Task: estimate the r2SCAN molecular dynamics result for the recoil ejection of Br from the surface of p(2×2)-reconstructed Si(100) slab (initially adsorbate-free, tilted dimers) with Br added at a surface density of 13.5 nm⁻² (outward normal impulse on an outermost bromine atom bound to 1 surface silicon atom, recoil energy 5.369 eV, one trajectory in a 1.18 nm² simulation cell at 0 K).
Answer: force pulling the Br back (at 15.6 fs) 2.41 eV/Å, force pulling the Br back (at 33.2 fs) 2.35 eV/Å, force pulling the Br back (at 50.58 fs) 2.06 eV/Å, force pulling the Br back (at 78.3 fs) 1.60 eV/Å, force pulling the Br back (at 110.1 fs) 0.89 eV/Å and force pulling the Br back (at 157.79 fs) 0.24 eV/Å